binary-encounter-Bethe (BEB) theory on Hartree-Fock orbitals with an ωB97M-V threshold run on gaseous RhCp(chd), name: (1,3-cyclohexadiene)(cyclopentadienyl)rhodium (remark: not checked against measurements; Hartree-Fock's electronic state may differ from DFT's) finished: total electron impact ionisation cross-section at 50 eV = 28.4 Å², total electron impact ionisation cross-section at 70 eV = 30.1 Å², total electron impact ionisation cross-section at 100 eV = 29.4 Å², total electron impact ionisation cross-section at 200 eV = 23.5 Å², total electron impact ionisation cross-section at 500 eV = 13.9 Å², total electron impact ionisation cross-section at 1000 eV = 8.45 Å²
binary-encounter-Bethe (BEB) theory on Hartree-Fock orbitals with an ωB97M-V threshold run on gaseous LaBr, name: lanthanum monobromide (remark: not checked against measurements; its ionization threshold is unsure; Hartree-Fock's electronic state may differ from DFT's; a ground state's spin is unsure; spin-contaminated) finished: total electron impact ionisation cross-section at 50 eV = 12.5 Å², total electron impact ionisation cross-section at 70 eV = 11.9 Å², total electron impact ionisation cross-section at 100 eV = 10.7 Å², total electron impact ionisation cross-section at 200 eV = 7.66 Å², total electron impact ionisation cross-section at 500 eV = 4.17 Å², total electron impact ionisation cross-section at 1000 eV = 2.46 Å²
binary-encounter-Bethe (BEB) theory on Hartree-Fock orbitals with an ωB97M-V threshold run on gaseous CuCp, name: (cyclopentadienyl)copper (remark: not checked against measurements; Hartree-Fock's electronic state may differ from DFT's) finished: total electron impact ionisation cross-section at 50 eV = 12.2 Å², total electron impact ionisation cross-section at 70 eV = 13.2 Å², total electron impact ionisation cross-section at 100 eV = 13.3 Å², total electron impact ionisation cross-section at 200 eV = 11.4 Å², total electron impact ionisation cross-section at 500 eV = 7.28 Å², total electron impact ionisation cross-section at 1000 eV = 4.61 Å²
binary-encounter-Bethe (BEB) theory on Hartree-Fock orbitals with an ωB97M-V threshold run on gaseous Ni(CO)3(OH2), name: aquatricarbonylnickel (remark: not checked against measurements; its ionization threshold is unsure; Hartree-Fock's electronic state may differ from DFT's) finished: total electron impact ionisation cross-section at 50 eV = 10.8 Å², total electron impact ionisation cross-section at 70 eV = 12.4 Å², total electron impact ionisation cross-section at 100 eV = 13.2 Å², total electron impact ionisation cross-section at 200 eV = 12.0 Å², total electron impact ionisation cross-section at 500 eV = 7.99 Å², total electron impact ionisation cross-section at 1000 eV = 5.13 Å²
binary-encounter-Bethe (BEB) theory on Hartree-Fock orbitals with an ωB97M-V threshold run on gaseous ZrCl(OH)2, name: chlorodihydroxozirconium (remark: not checked against measurements; Hartree-Fock's electronic state may differ from DFT's) finished: total electron impact ionisation cross-section at 50 eV = 10.3 Å², total electron impact ionisation cross-section at 70 eV = 11.0 Å², total electron impact ionisation cross-section at 100 eV = 10.8 Å², total electron impact ionisation cross-section at 200 eV = 8.81 Å², total electron impact ionisation cross-section at 500 eV = 5.29 Å², total electron impact ionisation cross-section at 1000 eV = 3.23 Å²
binary-encounter-Bethe (BEB) theory on Hartree-Fock orbitals with an ωB97M-V threshold run on gaseous Sn(OAc), name: (acetato)tin (remark: not checked against measurements) finished: total electron impact ionisation cross-section at 50 eV = 10.3 Å², total electron impact ionisation cross-section at 70 eV = 10.8 Å², total electron impact ionisation cross-section at 100 eV = 10.5 Å², total electron impact ionisation cross-section at 200 eV = 8.39 Å², total electron impact ionisation cross-section at 500 eV = 4.98 Å², total electron impact ionisation cross-section at 1000 eV = 3.03 Å²
binary-encounter-Bethe (BEB) theory on Hartree-Fock orbitals with an ωB97M-V threshold run on gaseous Zr(NMe2)2(OH)2, name: bis(dimethylamido)dihydroxozirconium (remark: not checked against measurements; Hartree-Fock's electronic state may differ from DFT's) finished: total electron impact ionisation cross-section at 50 eV = 21.3 Å², total electron impact ionisation cross-section at 70 eV = 23.0 Å², total electron impact ionisation cross-section at 100 eV = 22.8 Å², total electron impact ionisation cross-section at 200 eV = 18.6 Å², total electron impact ionisation cross-section at 500 eV = 11.1 Å², total electron impact ionisation cross-section at 1000 eV = 6.79 Å²
binary-encounter-Bethe (BEB) theory on Hartree-Fock orbitals with an ωB97M-V threshold run on gaseous AlCl(NEt2), name: chloro(diethylamido)aluminium (remark: not checked against measurements) finished: total electron impact ionisation cross-section at 50 eV = 17.9 Å², total electron impact ionisation cross-section at 70 eV = 18.8 Å², total electron impact ionisation cross-section at 100 eV = 18.1 Å², total electron impact ionisation cross-section at 200 eV = 14.1 Å², total electron impact ionisation cross-section at 500 eV = 8.17 Å², total electron impact ionisation cross-section at 1000 eV = 4.92 Å²
binary-encounter-Bethe (BEB) theory on Hartree-Fock orbitals with an ωB97M-V threshold run on gaseous CoCp2, name: bis(cyclopentadienyl)cobalt (remark: not checked against measurements; its ionization threshold is unsure; Hartree-Fock's electronic state may differ from DFT's; a ground state's spin is unsure) finished: total electron impact ionisation cross-section at 50 eV = 22.1 Å², total electron impact ionisation cross-section at 70 eV = 23.7 Å², total electron impact ionisation cross-section at 100 eV = 23.4 Å², total electron impact ionisation cross-section at 200 eV = 19.2 Å², total electron impact ionisation cross-section at 500 eV = 11.6 Å², total electron impact ionisation cross-section at 1000 eV = 7.18 Å²
binary-encounter-Bethe (BEB) theory on Hartree-Fock orbitals with an ωB97M-V threshold run on gaseous Hf(NEt2)4, name: tetrakis(diethylamido)hafnium (remark: not checked against measurements; Hartree-Fock's electronic state may differ from DFT's) finished: total electron impact ionisation cross-section at 50 eV = 51.8 Å², total electron impact ionisation cross-section at 70 eV = 55.3 Å², total electron impact ionisation cross-section at 100 eV = 54.2 Å², total electron impact ionisation cross-section at 200 eV = 43.2 Å², total electron impact ionisation cross-section at 500 eV = 25.4 Å², total electron impact ionisation cross-section at 1000 eV = 15.4 Å²
binary-encounter-Bethe (BEB) theory on Hartree-Fock orbitals with an ωB97M-V threshold run on gaseous ZrCl2(OH), name: dichloro(hydroxo)zirconium (remark: not checked against measurements; Hartree-Fock's electronic state may differ from DFT's) finished: total electron impact ionisation cross-section at 50 eV = 11.4 Å², total electron impact ionisation cross-section at 70 eV = 12.1 Å², total electron impact ionisation cross-section at 100 eV = 11.7 Å², total electron impact ionisation cross-section at 200 eV = 9.32 Å², total electron impact ionisation cross-section at 500 eV = 5.48 Å², total electron impact ionisation cross-section at 1000 eV = 3.32 Å²
binary-encounter-Bethe (BEB) theory on Hartree-Fock orbitals with an ωB97M-V threshold run on gaseous GaMe(OEt), name: ethoxo(methyl)gallium (remark: not checked against measurements) finished: total electron impact ionisation cross-section at 50 eV = 12.0 Å², total electron impact ionisation cross-section at 70 eV = 12.9 Å², total electron impact ionisation cross-section at 100 eV = 12.7 Å², total electron impact ionisation cross-section at 200 eV = 10.3 Å², total electron impact ionisation cross-section at 500 eV = 6.31 Å², total electron impact ionisation cross-section at 1000 eV = 3.93 Å²
binary-encounter-Bethe (BEB) theory on Hartree-Fock orbitals with an ωB97M-V threshold run on gaseous Cu(NEt2), name: (diethylamido)copper (remark: not checked against measurements; Hartree-Fock's electronic state may differ from DFT's) finished: total electron impact ionisation cross-section at 50 eV = 14.8 Å², total electron impact ionisation cross-section at 70 eV = 16.1 Å², total electron impact ionisation cross-section at 100 eV = 16.1 Å², total electron impact ionisation cross-section at 200 eV = 13.7 Å², total electron impact ionisation cross-section at 500 eV = 8.60 Å², total electron impact ionisation cross-section at 1000 eV = 5.40 Å²
binary-encounter-Bethe (BEB) theory on Hartree-Fock orbitals with an ωB97M-V threshold run on gaseous RhMe, name: methylrhodium (remark: not checked against measurements; Hartree-Fock's electronic state may differ from DFT's; a ground state's spin is unsure) finished: total electron impact ionisation cross-section at 50 eV = 9.01 Å², total electron impact ionisation cross-section at 70 eV = 9.36 Å², total electron impact ionisation cross-section at 100 eV = 9.09 Å², total electron impact ionisation cross-section at 200 eV = 7.31 Å², total electron impact ionisation cross-section at 500 eV = 4.37 Å², total electron impact ionisation cross-section at 1000 eV = 2.67 Å²
binary-encounter-Bethe (BEB) theory on Hartree-Fock orbitals with an ωB97M-V threshold run on gaseous Ca(OH), name: hydroxocalcium (remark: not checked against measurements) finished: total electron impact ionisation cross-section at 50 eV = 6.66 Å², total electron impact ionisation cross-section at 70 eV = 6.33 Å², total electron impact ionisation cross-section at 100 eV = 5.72 Å², total electron impact ionisation cross-section at 200 eV = 4.21 Å², total electron impact ionisation cross-section at 500 eV = 2.37 Å², total electron impact ionisation cross-section at 1000 eV = 1.42 Å²
binary-encounter-Bethe (BEB) theory on Hartree-Fock orbitals with an ωB97M-V threshold run on gaseous Mo(C4H6), name: (butadiene)molybdenum (remark: not checked against measurements; Hartree-Fock's electronic state may differ from DFT's; a ground state's spin is unsure) finished: total electron impact ionisation cross-section at 50 eV = 16.8 Å², total electron impact ionisation cross-section at 70 eV = 17.2 Å², total electron impact ionisation cross-section at 100 eV = 16.4 Å², total electron impact ionisation cross-section at 200 eV = 12.8 Å², total electron impact ionisation cross-section at 500 eV = 7.39 Å², total electron impact ionisation cross-section at 1000 eV = 4.46 Å²
binary-encounter-Bethe (BEB) theory on Hartree-Fock orbitals with an ωB97M-V threshold run on gaseous GeMe3(NEt2), name: (diethylamino)trimethylgermane (remark: not checked against measurements) finished: total electron impact ionisation cross-section at 50 eV = 23.8 Å², total electron impact ionisation cross-section at 70 eV = 25.2 Å², total electron impact ionisation cross-section at 100 eV = 24.4 Å², total electron impact ionisation cross-section at 200 eV = 19.2 Å², total electron impact ionisation cross-section at 500 eV = 11.2 Å², total electron impact ionisation cross-section at 1000 eV = 6.73 Å²
binary-encounter-Bethe (BEB) theory on Hartree-Fock orbitals with an ωB97M-V threshold run on gaseous ReO(NMe2), name: (dimethylamido)oxorhenium (remark: not checked against measurements; Hartree-Fock's electronic state may differ from DFT's) finished: total electron impact ionisation cross-section at 50 eV = 12.7 Å², total electron impact ionisation cross-section at 70 eV = 13.6 Å², total electron impact ionisation cross-section at 100 eV = 13.5 Å², total electron impact ionisation cross-section at 200 eV = 11.0 Å², total electron impact ionisation cross-section at 500 eV = 6.57 Å², total electron impact ionisation cross-section at 1000 eV = 4.02 Å²
binary-encounter-Bethe (BEB) theory on Hartree-Fock orbitals with an ωB97M-V threshold run on gaseous InMe(NMe3), name: methyl(trimethylamine)indium (remark: not checked against measurements) finished: total electron impact ionisation cross-section at 50 eV = 17.3 Å², total electron impact ionisation cross-section at 70 eV = 18.2 Å², total electron impact ionisation cross-section at 100 eV = 17.6 Å², total electron impact ionisation cross-section at 200 eV = 14.1 Å², total electron impact ionisation cross-section at 500 eV = 8.36 Å², total electron impact ionisation cross-section at 1000 eV = 5.11 Å²
binary-encounter-Bethe (BEB) theory on Hartree-Fock orbitals with an ωB97M-V threshold run on gaseous Rh(MeCp)(C4H6), name: (butadiene)(methylcyclopentadienyl)rhodium (remark: not checked against measurements; Hartree-Fock's electronic state may differ from DFT's) finished: total electron impact ionisation cross-section at 50 eV = 26.7 Å², total electron impact ionisation cross-section at 70 eV = 28.2 Å², total electron impact ionisation cross-section at 100 eV = 27.6 Å², total electron impact ionisation cross-section at 200 eV = 22.1 Å², total electron impact ionisation cross-section at 500 eV = 13.0 Å², total electron impact ionisation cross-section at 1000 eV = 7.93 Å²
binary-encounter-Bethe (BEB) theory on Hartree-Fock orbitals with an ωB97M-V threshold run on gaseous Hf(OiPr), name: isopropoxohafnium (remark: not checked against measurements; its ionization threshold is unsure; Hartree-Fock's electronic state may differ from DFT's) finished: total electron impact ionisation cross-section at 50 eV = 14.8 Å², total electron impact ionisation cross-section at 70 eV = 15.2 Å², total electron impact ionisation cross-section at 100 eV = 14.5 Å², total electron impact ionisation cross-section at 200 eV = 11.3 Å², total electron impact ionisation cross-section at 500 eV = 6.59 Å², total electron impact ionisation cross-section at 1000 eV = 3.99 Å²
binary-encounter-Bethe (BEB) theory on Hartree-Fock orbitals with an ωB97M-V threshold run on gaseous Al(NEt2)3, name: tris(diethylamido)aluminium (remark: not checked against measurements) finished: total electron impact ionisation cross-section at 50 eV = 38.6 Å², total electron impact ionisation cross-section at 70 eV = 41.1 Å², total electron impact ionisation cross-section at 100 eV = 40.2 Å², total electron impact ionisation cross-section at 200 eV = 31.9 Å², total electron impact ionisation cross-section at 500 eV = 18.7 Å², total electron impact ionisation cross-section at 1000 eV = 11.3 Å²
binary-encounter-Bethe (BEB) theory on Hartree-Fock orbitals with an ωB97M-V threshold run on gaseous Ru(CO)3(NCMe), name: (acetonitrile)tricarbonylruthenium (remark: not checked against measurements; Hartree-Fock's electronic state may differ from DFT's) finished: total electron impact ionisation cross-section at 50 eV = 17.8 Å², total electron impact ionisation cross-section at 70 eV = 19.5 Å², total electron impact ionisation cross-section at 100 eV = 19.6 Å², total electron impact ionisation cross-section at 200 eV = 16.4 Å², total electron impact ionisation cross-section at 500 eV = 10.1 Å², total electron impact ionisation cross-section at 1000 eV = 6.22 Å²
binary-encounter-Bethe (BEB) theory on Hartree-Fock orbitals with an ωB97M-V threshold run on gaseous IrCp(cod), name: (1,5-cyclooctadiene)(cyclopentadienyl)iridium (remark: not checked against measurements; Hartree-Fock's electronic state may differ from DFT's) finished: total electron impact ionisation cross-section at 50 eV = 34.4 Å², total electron impact ionisation cross-section at 70 eV = 36.3 Å², total electron impact ionisation cross-section at 100 eV = 35.3 Å², total electron impact ionisation cross-section at 200 eV = 28.0 Å², total electron impact ionisation cross-section at 500 eV = 16.4 Å², total electron impact ionisation cross-section at 1000 eV = 9.96 Å²
binary-encounter-Bethe (BEB) theory on Hartree-Fock orbitals with an ωB97M-V threshold run on gaseous ZrCl, name: zirconium monochloride (remark: not checked against measurements; Hartree-Fock's electronic state may differ from DFT's; a ground state's spin is unsure) finished: total electron impact ionisation cross-section at 50 eV = 9.39 Å², total electron impact ionisation cross-section at 70 eV = 9.30 Å², total electron impact ionisation cross-section at 100 eV = 8.63 Å², total electron impact ionisation cross-section at 200 eV = 6.47 Å², total electron impact ionisation cross-section at 500 eV = 3.65 Å², total electron impact ionisation cross-section at 1000 eV = 2.18 Å²
binary-encounter-Bethe (BEB) theory on Hartree-Fock orbitals with an ωB97M-V threshold run on gaseous IrMe2, name: dimethyliridium (remark: not checked against measurements; Hartree-Fock's electronic state may differ from DFT's) finished: total electron impact ionisation cross-section at 50 eV = 12.3 Å², total electron impact ionisation cross-section at 70 eV = 12.8 Å², total electron impact ionisation cross-section at 100 eV = 12.4 Å², total electron impact ionisation cross-section at 200 eV = 9.81 Å², total electron impact ionisation cross-section at 500 eV = 5.77 Å², total electron impact ionisation cross-section at 1000 eV = 3.50 Å²
binary-encounter-Bethe (BEB) theory on Hartree-Fock orbitals with an ωB97M-V threshold run on gaseous Y(EtCp)2, name: bis(ethylcyclopentadienyl)yttrium (remark: not checked against measurements; Hartree-Fock's electronic state may differ from DFT's) finished: total electron impact ionisation cross-section at 50 eV = 35.3 Å², total electron impact ionisation cross-section at 70 eV = 36.7 Å², total electron impact ionisation cross-section at 100 eV = 35.4 Å², total electron impact ionisation cross-section at 200 eV = 27.7 Å², total electron impact ionisation cross-section at 500 eV = 16.1 Å², total electron impact ionisation cross-section at 1000 eV = 9.72 Å²
binary-encounter-Bethe (BEB) theory on Hartree-Fock orbitals with an ωB97M-V threshold run on gaseous SiF2(NiPr2), name: (diisopropylamido)difluorosilicon (remark: not checked against measurements) finished: total electron impact ionisation cross-section at 50 eV = 19.1 Å², total electron impact ionisation cross-section at 70 eV = 21.0 Å², total electron impact ionisation cross-section at 100 eV = 20.9 Å², total electron impact ionisation cross-section at 200 eV = 17.2 Å², total electron impact ionisation cross-section at 500 eV = 10.4 Å², total electron impact ionisation cross-section at 1000 eV = 6.35 Å²
binary-encounter-Bethe (BEB) theory on Hartree-Fock orbitals with an ωB97M-V threshold run on gaseous CoCp(PH3), name: (cyclopentadienyl)(phosphine)cobalt (remark: not checked against measurements; Hartree-Fock's electronic state may differ from DFT's) finished: total electron impact ionisation cross-section at 50 eV = 17.4 Å², total electron impact ionisation cross-section at 70 eV = 18.5 Å², total electron impact ionisation cross-section at 100 eV = 18.3 Å², total electron impact ionisation cross-section at 200 eV = 15.0 Å², total electron impact ionisation cross-section at 500 eV = 9.17 Å², total electron impact ionisation cross-section at 1000 eV = 5.67 Å²
binary-encounter-Bethe (BEB) theory on Hartree-Fock orbitals with an ωB97M-V threshold run on gaseous W(CO)5(OH2), name: aquapentacarbonyltungsten (remark: not checked against measurements; its ionization threshold is unsure; Hartree-Fock's electronic state may differ from DFT's) finished: total electron impact ionisation cross-section at 50 eV = 18.9 Å², total electron impact ionisation cross-section at 70 eV = 20.8 Å², total electron impact ionisation cross-section at 100 eV = 21.0 Å², total electron impact ionisation cross-section at 200 eV = 17.6 Å², total electron impact ionisation cross-section at 500 eV = 10.9 Å², total electron impact ionisation cross-section at 1000 eV = 6.74 Å²
binary-encounter-Bethe (BEB) theory on Hartree-Fock orbitals with an ωB97M-V threshold run on gaseous SnH2(NHMe2), name: (dimethylamine)dihydridotin (remark: not checked against measurements) finished: total electron impact ionisation cross-section at 50 eV = 13.1 Å², total electron impact ionisation cross-section at 70 eV = 13.3 Å², total electron impact ionisation cross-section at 100 eV = 12.5 Å², total electron impact ionisation cross-section at 200 eV = 9.47 Å², total electron impact ionisation cross-section at 500 eV = 5.38 Å², total electron impact ionisation cross-section at 1000 eV = 3.22 Å²
binary-encounter-Bethe (BEB) theory on Hartree-Fock orbitals with an ωB97M-V threshold run on gaseous WBr, name: tungsten monobromide (remark: not checked against measurements; its ionization threshold is unsure; Hartree-Fock's electronic state may differ from DFT's) finished: total electron impact ionisation cross-section at 50 eV = 10.3 Å², total electron impact ionisation cross-section at 70 eV = 10.2 Å², total electron impact ionisation cross-section at 100 eV = 9.55 Å², total electron impact ionisation cross-section at 200 eV = 7.19 Å², total electron impact ionisation cross-section at 500 eV = 4.07 Å², total electron impact ionisation cross-section at 1000 eV = 2.44 Å²